## Ca<sub>2</sub>Pd<sub>4</sub>AuAs<sub>3</sub> (space group P-4m2, tetragonal)
DFT-r2SCAN results
Ca 3d partial density of states at the Fermi level per eV per Ca atom: 0.34
Pd 4d partial density of states at the Fermi level per eV per Pd atom: 0.48
Au 5d partial density of states at the Fermi level per eV per Au atom: 0.18
As 4s partial density of states at the Fermi level per eV per As atom: 0.071
As 4p partial density of states at the Fermi level per eV per As atom: 0.74

## Rb3Sr2USe6 (space group C2/m)
r2SCAN+rVV10 results
minimum U–Se interatomic distance: 2.79 Å
minimum Sr–Se interatomic distance: 3.10 Å
minimum Rb–Se interatomic distance: 3.37 Å

## Ag2PdSnF8 (space group P-1)
r2SCAN shifted to the HSE06 gap results
direct absorption onset at α = 1 μm⁻¹: 3.03 eV
theoretical onset–gap separation (E<sub>onset</sub> − E<sub>gap</sub>): 0.05 eV
direct absorption onset at α = 10 μm⁻¹: 3.51 eV
linear absorption coefficient (direct transitions, 589 nm): 0.00 per μm
ideal solar cell efficiency for a 0.5 μm thick absorber with direct absorption only: 4.1 %

## CaSc<sub>3</sub>Pd<sub>4</sub> (space group R-3m, rhombohedral)
DFT-r2SCAN results
energy width ΔE of the hyperbolic window: 0.00 eV
average interband contribution to Im(ε) in the 800–2500 nm range: 25